Simulation summary

Within MACE-MPA-0+D3(BJ) (machine-learned potential), the neutral V_As defect (site 4 of 5) in ordered Ga0.125Al0.875P0.375As0.625 (Pm, #6) (32-atom cell, μ_i = μ_i(pure element)) is found to have a ΔE_f of 3.4 eV.